{"formula": "tetragonal CaCl2", "xc": "r²SCAN+D3(BJ)", "remark": "doubtful: it includes the strain energy of another functional's geometry", "E − E(Pnnm) [meV per atom]": 2.60}